Simulation summary

Q: What does PBEsol give for tetragonal Nb4O5 (P4_2/nmc) (-1.6% biaxial strain in the (110) plane)?
A: The density of states within about 0.4 eV of the Fermi energy is 0.288 states/eV per atom, the total energy per atom referenced to zero strain is 8.872 meV atom⁻¹ and the ⟨σ∥⟩ (tension positive) is -7.485 GPa.

Task: estimate the r²SCAN+SOC result for orthorhombic LuScNb2Si2 (Ima2).
Answer: density of states within about 0.4 eV of the Fermi energy 0.680 states/eV per atom

Task: estimate the HISS result for orthorhombic NbCo6Ag5 (Cmmm).
Answer: density of states within about 0.4 eV of the Fermi energy 0.294 states/eV per atom, spin polarisation in the vicinity of the Fermi level 1.93 % and max. atomic spin moment ms 1.994 μ_B

Q: What does vdW-DF2 give for ZrNbZn6 (Cmmm) (P4/mmm order)?
A: The density of states within about 0.4 eV of the Fermi energy is 0.544 states/eV per atom.

Q: What does r2SCAN give for orthorhombic Ni5Al (Pmmn)?
A: The density of states within about 0.4 eV of the Fermi energy is 0.942 states/eV per atom, the spin polarisation in the vicinity of the Fermi level is -52.95 %, the Hill shear modulus is 94.50 GPa, the polycrystalline Young's modulus (Hill) is 245.6 GPa, the max. atomic spin moment ms is 0.482 μ_B and the Poisson's ratio νH in the Hill approximation is 0.299.

Task: estimate the r2SCAN result for ScNi3Ga2 (P63/mmc) (-3% uniaxial strain along [0001], other dimensions held).
Answer: density of states within about 0.4 eV of the Fermi energy 0.455 states/eV per atom, total energy per atom referenced to zero strain 8.164 meV atom⁻¹ and uniaxial stress (+ tensile, − compressive) -6.872 GPa

Q: What does HISS give for Mo5Ge3 (I4/mcm) (+0.75% uniaxial strain along [001])?
A: The density of states within about 0.4 eV of the Fermi energy is 0.478 states/eV per atom.

Task: estimate the PBEsol result for tetragonal Hf8Ru3Pt (P4/mmm).
Answer: density of states within about 0.4 eV of the Fermi energy 0.884 states/eV per atom, Hill shear modulus 74.28 GPa, polycrystalline Young's modulus (Hill) 193.4 GPa, C11 280.8 GPa, C12 104.9 GPa and C13 121.3 GPa

Q: What does PBEsol give for La2Ni17 (R-3m) (on the lattice of La2Fe17)?
A: The density of states within about 0.4 eV of the Fermi energy is 1.484 states/eV per atom, the spin polarisation in the vicinity of the Fermi level is -45.74 % and the max. atomic spin moment ms is 0.495 μ_B.

Q: What does LDA give for RuCo3NiAg3 (P1) (P1 order with 40% unlike pairs)?
A: The density of states within about 0.4 eV of the Fermi energy is 1.073 states/eV per atom, the spin polarisation in the vicinity of the Fermi level is -44.84 % and the max. atomic spin moment ms is 1.679 μ_B.

Q: What does rev-vdW-DF2 give for trigonal WMo2O8 (P-3m1)?
A: The density of states within about 0.4 eV of the Fermi energy is 0.285 states/eV per atom.

Task: estimate the HSE06 result for tetragonal Hf4Pd2AgAu5 (I4mm) (I4mm order with 40% unlike pairs).
Answer: density of states within about 0.4 eV of the Fermi energy 0.201 states/eV per atom